Computed values

crystal, system, theory, result
reactant complex of the gas-phase ligand exchange Ti(CH3CH(CH3)O)4 + SiH2Cl2 → Ti(CH3CH(CH3)O)3Cl + SiH2ClOCH(CH3)2, S = 0, ωB97X-D3(BJ), "entropy minus the summed entropies of the isolated reactants, all at 1 bar and 298 K -175.0 J/(mol K); total Hirshfeld charge of the reactant 1 fragment 0.07 e"
encounter complex in the gas-phase protolytic reaction of InCl2F with HF yielding InClF2 and HCl, S = 0, ωB97X-D3(BJ), "entropy minus the summed entropies of the isolated reactants, all at 1 bar and 298 K -114.4 J/(mol K); total Hirshfeld charge of the reactant 1 fragment -0.12 e"
product complex of the gas-phase ligand exchange Mo((CH3)3CN)2(N(CH3)2)2 + BH3 → MoH((CH3)3CN)2(N(CH3)2) + BH2N(CH3)2, S = 0, ωB97X-D3(BJ), "entropy minus the summed entropies of the isolated reactants, all at 1 bar and 298 K -204.8 J/(mol K); nitrogen–boron interatomic distance for the additional bond joining the reactants 1.59 angstrom; MBO of the extra N–B bond between the two reactants 0.73; total Hirshfeld charge of the reactant 1 fragment 0.32 e"
reactant complex of the gas-phase ligand exchange NbH3Cp2 + AlCl3 → NbH3CpCl + AlCpCl2, S = 0, ωB97X-D3(BJ), "entropy minus the summed entropies of the isolated reactants, all at 1 bar and 298 K -170.6 J/(mol K); niobium–aluminum interatomic distance for the additional bond joining the reactants 3.22 angstrom; MBO of the extra Nb–Al bond between the two reactants 0.30; hydrogen–aluminum interatomic distance for the additional bond joining the reactants 1.68 angstrom; MBO of the extra H–Al bond between the two reactants 0.36; total Hirshfeld charge of the reactant 1 fragment 0.37 e"
the reactant complex of the gas-phase abstraction IrH(PF3)4 + NH2 → Ir(PF3)4 + NH3, doublet, ωB97X-D3(BJ), "entropy minus the summed entropies of the isolated reactants, all at 1 bar and 298 K -97.5 J/(mol K); total Hirshfeld charge of the reactant 1 fragment -0.04 e; sum of atomic spin populations over the first reactant 0.01"
ZrH3F···SiH3F product complex formed by gas-phase ligand exchange between ZrH2F2 and SiH4, S = 0, ωB97X-D3(BJ), "entropy minus the summed entropies of the isolated reactants, all at 1 bar and 298 K -123.6 J/(mol K); total Hirshfeld charge of the reactant 1 fragment -0.09 e"
reactant complex of the gas-phase protolysis Cu(P(CH3)3)(acac) + HCOOH → Cu(P(CH3)3)(HCOO) + Hacac, "singlet; Hacac: acetylacetone (enol), acac: acetylacetonate", ωB97X-D3(BJ), "entropy minus the summed entropies of the isolated reactants, all at 1 bar and 298 K -172.1 J/(mol K); total Hirshfeld charge of the reactant 1 fragment 0.10 e"
intermediate of the gas-phase reaction MoH2Cp2 + Si(OCH3)(OSiH3)3 → MoH(OSi(OSiH3)3)Cp2 + CH4, "singlet, whose only reacting bonds are the old Mo-H and the new C-H; second reactant: a molecular model of a methoxy group; surface modeled: silica", ωB97X-D3(BJ), "entropy minus the summed entropies of the isolated reactants, all at 1 bar and 298 K -200.3 J/(mol K); molybdenum–carbon interatomic distance for the additional bond joining the reactants 2.67 angstrom; MBO of the extra Mo–C bond between the two reactants 0.38; total Hirshfeld charge of the reactant 1 fragment 0.73 e"
gas-phase MoH2(O)Cl2···AlH3 adduct formed prior to ligand exchange to MoH3(O)Cl and AlH2Cl, S = 0, ωB97X-D3(BJ), "entropy minus the summed entropies of the isolated reactants, all at 1 bar and 298 K -153.2 J/(mol K); molybdenum–aluminum interatomic distance for the additional bond joining the reactants 2.76 angstrom; MBO of the extra Mo–Al bond between the two reactants 0.29; oxygen–aluminum interatomic distance for the additional bond joining the reactants 1.86 angstrom; MBO of the extra O–Al bond between the two reactants 0.66; total Hirshfeld charge of the reactant 1 fragment -0.04 e"
the reactant complex of the gas-phase protolysis W(CH3O)2Cl3 + CH3OH → W(CH3O)3Cl2 + HCl, doublet, ωB97X-D3(BJ), "entropy minus the summed entropies of the isolated reactants, all at 1 bar and 298 K -171.2 J/(mol K); total Hirshfeld charge of the reactant 1 fragment -0.24 e; sum of atomic spin populations over the first reactant 0.98"
RuH2F3···BH2F product complex formed by gas-phase ligand exchange between RuHF4 and BH3, spin quartet, ωB97X-D3(BJ), "entropy minus the summed entropies of the isolated reactants, all at 1 bar and 298 K -145.4 J/(mol K); fluorine–boron interatomic distance for the additional bond joining the reactants 1.54 angstrom; MBO of the extra F–B bond between the two reactants 0.64; total Hirshfeld charge of the reactant 1 fragment 0.06 e; sum of atomic spin populations over the first reactant 2.74"
pre-reactive complex of the abstraction Ga(C2H5)3 + Br → Ga(C2H4)(C2H5)2 + HBr in the gas phase, calculated as a doublet, ωB97X-D3(BJ), "entropy minus the summed entropies of the isolated reactants, all at 1 bar and 298 K -104.6 J/(mol K); gallium–bromine interatomic distance for the additional bond joining the reactants 2.34 angstrom; MBO of the extra Ga–Br bond between the two reactants 0.95; total Hirshfeld charge of the reactant 1 fragment 0.28 e; sum of atomic spin populations over the first reactant 0.97"
pre-reactive complex for the oxidative addition reaction RuCl2(CO)2 + CH3CH2I → Ru(C2H5)Cl2I(CO)2 in the gas phase, S = 0, ωB97X-D3(BJ), "entropy minus the summed entropies of the isolated reactants, all at 1 bar and 298 K -168.6 J/(mol K); total Hirshfeld charge of the reactant 1 fragment -0.26 e"
the reactant complex of the gas-phase abstraction ScCp2Cl + SiH3 → ScCp2 + SiH3Cl, doublet, ωB97X-D3(BJ), "entropy minus the summed entropies of the isolated reactants, all at 1 bar and 298 K -162.1 J/(mol K); scandium–silicon interatomic distance for the additional bond joining the reactants 2.80 angstrom; MBO of the extra Sc–Si bond between the two reactants 0.44; total Hirshfeld charge of the reactant 1 fragment 0.01 e; sum of atomic spin populations over the first reactant 0.47"
product complex of the gas-phase ligand exchange Zr(N(CH3)2)4 + Al(CH3)3 → Zr(N(CH3)2)3(CH3) + Al(N(CH3)2)(CH3)2, S = 0, ωB97X-D3(BJ), "entropy minus the summed entropies of the isolated reactants, all at 1 bar and 298 K -238.0 J/(mol K); nitrogen–aluminum interatomic distance for the additional bond joining the reactants 1.95 angstrom; MBO of the extra N–Al bond between the two reactants 0.54; total Hirshfeld charge of the reactant 1 fragment 0.24 e"
product complex of the gas-phase protolysis Ti(N(CH3)2)2Cl2 + N2H4 → Ti(N(CH3)2)(NH2NH)Cl2 + HN(CH3)2, S = 0, ωB97X-D3(BJ), "entropy minus the summed entropies of the isolated reactants, all at 1 bar and 298 K -196.5 J/(mol K); total Hirshfeld charge of the reactant 1 fragment -0.16 e"
the reactant complex of the gas-phase protolysis GaF3 + HBr → GaBrF2 + HF, singlet, ωB97X-D3(BJ), "entropy minus the summed entropies of the isolated reactants, all at 1 bar and 298 K -109.1 J/(mol K); total Hirshfeld charge of the reactant 1 fragment -0.30 e"
TiH2F2···SiH3F product complex formed by gas-phase ligand exchange between TiHF3 and SiH4, S = 0, ωB97X-D3(BJ), "entropy minus the summed entropies of the isolated reactants, all at 1 bar and 298 K -123.2 J/(mol K); total Hirshfeld charge of the reactant 1 fragment -0.16 e"
intermediate in the gas-phase ligand-exchange reaction IrCl(CO)3 + Si2H6 → IrH(CO)3 + SiH3SiH2Cl, "S = 0, its only reacting bonds being the original Ir–Cl and the newly formed Ir–H", ωB97X-D3(BJ), "entropy minus the summed entropies of the isolated reactants, all at 1 bar and 298 K -160.6 J/(mol K); iridium–silicon interatomic distance for the additional bond joining the reactants 2.42 angstrom; MBO of the extra Ir–Si bond between the two reactants 0.69; total Hirshfeld charge of the reactant 1 fragment 0.14 e"
gas-phase TiH2Br2···AlH3 adduct formed prior to ligand exchange to TiH3Br and AlH2Br, S = 0, ωB97X-D3(BJ), "entropy minus the summed entropies of the isolated reactants, all at 1 bar and 298 K -145.6 J/(mol K); titanium–aluminum interatomic distance for the additional bond joining the reactants 2.72 angstrom; MBO of the extra Ti–Al bond between the two reactants 0.47; hydrogen–aluminum interatomic distance for the additional bond joining the reactants 1.72 angstrom; MBO of the extra H–Al bond between the two reactants 0.47; total Hirshfeld charge of the reactant 1 fragment -0.03 e"
WH(O)2Cl···SiCl(CH3)3 product complex formed by gas-phase ligand exchange between WO2Cl2 and SiH(CH3)3, S = 0, ωB97X-D3(BJ), "entropy minus the summed entropies of the isolated reactants, all at 1 bar and 298 K -151.9 J/(mol K); total Hirshfeld charge of the reactant 1 fragment -0.17 e"
product complex for the gas-phase abstraction reaction CoCl2 + SiCl3 → CoCl + SiCl4, triplet state, ωB97X-D3(BJ), "entropy minus the summed entropies of the isolated reactants, all at 1 bar and 298 K -156.1 J/(mol K); cobalt–chlorine interatomic distance for the additional bond joining the reactants 2.39 angstrom; MBO of the extra Co–Cl bond between the two reactants 0.36; cobalt–silicon interatomic distance for the additional bond joining the reactants 2.44 angstrom; MBO of the extra Co–Si bond between the two reactants 0.37; total Hirshfeld charge of the reactant 1 fragment -0.24 e"
reactant complex for gas-phase abstraction from RuF5 by GeH3 to give RuF4 and GeH3F, quintet, ωB97X-D3(BJ), "entropy minus the summed entropies of the isolated reactants, all at 1 bar and 298 K -137.9 J/(mol K); ruthenium–germanium interatomic distance for the additional bond joining the reactants 3.07 angstrom; MBO of the extra Ru–Ge bond between the two reactants 0.24; ruthenium–hydrogen interatomic distance for the additional bond joining the reactants 1.82 angstrom; MBO of the extra Ru–H bond between the two reactants 0.39; total Hirshfeld charge of the reactant 1 fragment -0.26 e"
the reactant complex of the gas-phase abstraction Al(C2H5)3 + F → Al(C2H4)(C2H5)2 + HF, doublet, ωB97X-D3(BJ), "entropy minus the summed entropies of the isolated reactants, all at 1 bar and 298 K -107.5 J/(mol K); aluminum–fluorine interatomic distance for the additional bond joining the reactants 1.68 angstrom; MBO of the extra Al–F bond between the two reactants 1.02; total Hirshfeld charge of the reactant 1 fragment 0.33 e; sum of atomic spin populations over the first reactant 0.98"